tetragonal FeLaBaO4 (I4mm); r2SCAN+U; formation energy -2.9 eV/atom